DFT results

Calculations on Mo4AlGeC2 in P-6m2 (biaxial ε_∥ = -2.4%, (10-10) plane) with HSE06 yield a volume of 12.7 Å³/atom.
With HSE06, we obtain for AuScTe2 in I-42d a calculated smallest direct gap of 2.066 eV.
Calculations on KBa2O6I in Fm-3m with PBEsol yield a shear modulus (Hill average) of 32.79 GPa, a Young's modulus (Hill average) of 86.96 GPa, an elastic constant C11 of 182.4 GPa, an elastic constant C12 of 33.71 GPa, an elastic constant C44 of 17.57 GPa and a Poisson's ratio (Hill average) of 0.326.
With LAK, we obtain for Sr2FeTaO6 in P4/mmm a magnetic moment of 0.49 μB/atom.
Calculations on Mo6Co7 in R-3m with PBEsol yield a magnetic moment of 0.14 μB/atom.
With OFR2, we obtain for SrCaPt4Sb4 in P4mm (biaxial ε_∥ = +4.5%, (001) plane) a volume of 23.4 Å³/atom.
With LDA, we obtain for CO2 in P42/mnm a shear modulus (Hill average) of 11.73 GPa, a Young's modulus (Hill average) of 30.53 GPa, an elastic constant C11 of 30.12 GPa, an elastic constant C12 of 19.10 GPa and an elastic constant C13 of 25.15 GPa. When CO2 (solid, Pa-3) is measured, the Young's modulus is 13.12 GPa (80 K).
With optB88-vdW, we obtain for Na2MnS2 in Ibam (at the lattice parameters of Na2CoS2) a magnetic moment of 0.97 μB/atom.
Calculations on FeTi2Te4 in C2/m with vdW-DF-C09 yield a formation energy of -0.46 eV/atom.
Calculations on Ag5Pd5Sn2 in Pmmm (Pmmm ordering, 33% unlike pairs) with r2SCAN yield a density of 10.68 g/cm³, a mean distance to the nearest neighbour of 2.820 Å, a lattice constant a of 4.175 Å, a lattice constant b of 4.177 Å and a lattice constant c of 11.66 Å.
With N12, we obtain for Nb2WReTe8 in Pmm2 a density of states within about 0.4 eV of the Fermi level of 0.578 states/eV per atom.
With PET-OMAD-S (machine-learned potential), we obtain for Y2In2Ge2N in I4/mmm a lowest optical phonon at the zone centre (negative if imaginary) of 73.86 cm⁻¹.
With r2SCAN+D3(BJ), we obtain for Cd3SiS2F6 in P-3m1 (at the lattice parameters of Hg3SiS2F6) a calculated band gap of 3.39 eV.
Calculations on MgCd2Zn2O5 in P1 (P1 order) with r2SCAN0 (remark: doubtful: it includes the strain energy of another functional's geometry) yield an energy relative to the Imm2 order of 4.107 meV/atom.
Calculations on VCoGe in P63mc with rMS-RPBEl yield a volume of 12.8 Å³/atom.
Calculations on CBr4 in C2/c (at 8 GPa) with r2SCAN+D3(BJ)-ATM yield a volume of 21.4 Å³/atom.